r²SCAN+rVV10 run on bare bixbyite Y2O3(111) (remark: a thin slab's edges, which may be those of its other face) finished: valence band maximum relative to vacuum = -5.70 eV, conduction band minimum relative to the vacuum level = -2.19 eV
r²SCAN+rVV10 run on fluorinated α-Al2O3(0001), with 5.1 terminal F and 5.1 bridging F per nm² (remark: a thin slab's edges, which may be those of its other face) finished: valence band maximum relative to vacuum = -10.26 eV, conduction band minimum relative to the vacuum level = -3.73 eV
HSE06//r²SCAN+rVV10 run on fluorinated monoclinic ZrO2(-111), with 18.0 F per nm² (remark: the surface is metastable, as it has a lower form; a thin slab's edges, which may be those of its other face) finished: valence band maximum relative to vacuum = -10.42 eV, conduction band minimum relative to the vacuum level = -4.66 eV
r²SCAN+rVV10 run on amorphous SiO2 with 4.1 OH per nm² (remark: one small patch, and a learned potential made the glass; the surface is metastable, as it has a lower form; a thin slab's edges, which may be those of its other face) finished: valence band maximum relative to vacuum = -8.15 eV, conduction band minimum relative to the vacuum level = -1.94 eV
r²SCAN+rVV10 run on free-standing monolayer PdSe2 (pentagonal) (remark: such values missed their lab check) finished: VBM relative to the vacuum level = -5.61 eV
rev-vdW-DF2 run on free-standing monolayer 1T-PtS2 (remark: such values missed their lab check) finished: VBM relative to the vacuum level = -6.56 eV
r²SCAN+rVV10 run on diamond(111), with one H on each top C atom (remark: a thin slab's edges, which may be those of its other face) finished: valence band maximum relative to vacuum = -3.81 eV
r²SCAN+rVV10 run on Si0.5Ge0.5(100)-(2×1), with one H on each dimer atom (remark: one random arrangement of the alloy; a thin slab's edges, which may be those of its other face) finished: valence band maximum relative to vacuum = -5.02 eV, conduction band minimum relative to the vacuum level = -3.58 eV